C$_{31}$H$_{24}$N$_9$O (P1) by r²SCAN+rVV10 => field gradient Vzz (O) -18.9 ×10²¹ V/m², field gradient's asymmetry (O) 0.86, quadrupole coupling size (O) 11.7 MHz, highest NQR line (O) 3.17 MHz